DFT results

With r2SCAN ΔSCF, we obtain for a substitutional Sn dopant paired with a substitutional Be dopant in diamond (carbon) (charge 0, atom: Be with 6 C at 1.66 to 1.89 Å and 1 Sn at 2.06 Å, part of the defect) (remark: such values missed their lab check, which had only other elements; one k-point can split like atoms by about 0.3 eV) a core-level Be 1s binding-energy shift (relative to Be on C's site at charge -2) of 7.13 eV.